Calculated properties

Compound, Case, Functional, Remark, O–Si bond length [angstrom], O–Hf bond length to the adsorbate [angstrom]
(101) face of alpha-cristobalite SiO2 carrying 4.9 hydroxyls per square nanometre as single silanols, "surface O atom (bonded to Si, and to Hf of the adsorbate; 0.2 Å above the adsorbate-free surface's top heavy atom) beside the adsorbed product of the step O-Hf(MeCp)2(OMe)* + H → O-Hf(MeCp)2* + MeOH (earlier: Hf(MeCp)2Me(OMe) binds at O-H and loses Me as CH4), surface coverage 0.61 nm⁻²", r2SCAN+rVV10, the product may have lower forms, 1.59, 2.02